DFT results

Q: What does HSE06 hybrid DFT give for MgZn3C4N8 (C2)?
A: The alloy formation enthalpy from the I-42d parent compounds ZnCN2 and MgCN2 is 0.508 meV atom⁻¹.